First-principles data

1. CaMgAuIn (space group C2/m), (110) surface, 12.4 Å film: HSE06 (remark: doubtful: it includes the strain energy of another functional's geometry) surface energy 0.95 J/m^2
2. VPtGa (space group I4mm), (110) surface, 3.9 Å film: PBEsol surface energy 1.90 J/m^2
3. YIr₄Ga₆ (space group #121), (001) slab, 9.2 Å slab: LDA (remark: doubtful: it includes the strain energy of another functional's geometry) surface energy 1.98 J/m^2
4. Hf₅SnSb₂ (space group #140), (101) slab, 7.5 Å slab: PBEsol surface energy 1.46 J/m^2
5. MgCd₂STe₂ (space group #44), (010) slab, 19.9 Å slab: r2SCAN surface energy 0.27 J/m^2
6. Pd₆CuGa₅ (space group #10), (001) slab, 18.4 Å slab: r2SCAN surface energy 1.00 J/m^2
7. PtNi₂ (space group #141), (001) slab, 22.0 Å slab: MEAM (force field) surface energy 2.15 J/m^2
8. SrPdTe (space group #187), (112̄0) slab, 4.6 Å slab: HSE06 (remark: doubtful: it includes the strain energy of another functional's geometry) surface energy 0.63 J/m^2
9. Co2PdNi4 (space group R3m), (11-20) surface, 6.3 Å film: r2SCAN (remark: doubtful: it includes the strain energy of another functional's geometry) surface energy 2.10 J/m^2
10. CuIn₃ (space group #11), (110) slab, 3.5 Å slab: LDA (remark: doubtful: it includes the strain energy of another functional's geometry) surface energy 0.76 J/m^2
11. Gd₂ZrO₅ (space group #63), (001) slab, 5.4 Å slab: rigid-ion Morse (force field) surface energy 1.10 J/m^2
12. SrRh2Ga2 (space group I4/mmm), (100) surface, 6.5 Å film: HISS+SOC (remark: doubtful: it includes the strain energy of another functional's geometry) surface energy 1.43 J/m^2
13. CaMgGe (space group #62), (100) slab, 14.8 Å slab: LDA (remark: doubtful: it includes the strain energy of another functional's geometry) surface energy 1.06 J/m^2
14. TiCoAl (space group #107), (100) slab, 7.0 Å slab: BEEF-vdW (remark: doubtful: it includes the strain energy of another functional's geometry) surface energy 2.40 J/m^2
15. CsMoTeO₆ (space group #149), (112̄0) slab, 8.0 Å slab: r2SCAN surface energy 0.32 J/m^2
16. Pb₂CdSeTe₂ (space group #44), (100) slab, 8.7 Å slab: vdW-DF2 (remark: doubtful: it includes the strain energy of another functional's geometry) surface energy 0.24 J/m^2
17. CaFeSn₃ (space group #107), (100) slab, 4.7 Å slab: MACE-MPA-0 (machine-learned potential) surface energy 0.55 J/m^2
18. Sc₃Au₂Cu (space group #123), (110) slab, 11.7 Å slab: HSE06 (remark: doubtful: it includes the strain energy of another functional's geometry) surface energy 1.28 J/m^2
19. AgCuSn (space group #216), (110) slab, 8.6 Å slab: r2SCAN surface energy 0.85 J/m^2
20. HfTiSi₄ (space group #22), (110) slab, 8.4 Å slab: r2SCAN (remark: doubtful: it includes the strain energy of another functional's geometry) surface energy 2.23 J/m^2
21. ScTiSi (space group P4/nmm), (001) surface, 7.2 Å film: PBEsol surface energy 1.12 J/m^2
22. Au₈Cu (space group #139), (001) slab, 3.9 Å slab: HSE06 (remark: doubtful: it includes the strain energy of another functional's geometry) surface energy 1.05 J/m^2
23. BaIr₂GaSn (space group #129), (100) slab, 6.6 Å slab: MACE-MPA-0 (machine-learned potential) surface energy 0.89 J/m^2
24. Mg₄La₂AuAg (space group #38), (110) slab, 6.0 Å slab: TM (remark: doubtful: it includes the strain energy of another functional's geometry) surface energy 1.24 J/m^2
25. magnesium orthogermanate (space group #70), (001) slab, 5.4 Å slab: PBEsol surface energy 0.97 J/m^2
26. LaAuZn₂In (space group #119), (100) slab, 8.7 Å slab: AM05 (remark: doubtful: it includes the strain energy of another functional's geometry) surface energy 1.13 J/m^2
27. CaHSBr (space group #186), (112̄0) slab, 10.8 Å slab: HSE06 surface energy 0.31 J/m^2
28. Ti₄Mo₃ (space group #8), (010) slab, 7.9 Å slab: optPBE-vdW (remark: doubtful: it includes the strain energy of another functional's geometry) surface energy 2.39 J/m^2
29. HgSbP (space group #156), (112̄0) slab, 7.7 Å slab: HSE06 (remark: doubtful: it includes the strain energy of another functional's geometry) surface energy 0.08 J/m^2
30. MnFeAl₂ (space group #119), (100) slab, 7.2 Å slab: HSE06 (remark: doubtful: it includes the strain energy of another functional's geometry) surface energy 1.61 J/m^2
31. IrCu₃ (space group #194), (101̄0) slab, 4.5 Å slab: SevenNet-l3i5 (machine-learned potential) surface energy 1.33 J/m^2
32. Ba₂CdTeO₆ (space group #225), (110) slab, 11.8 Å slab: r2SCAN+D3(BJ)-ATM surface energy 1.26 J/m^2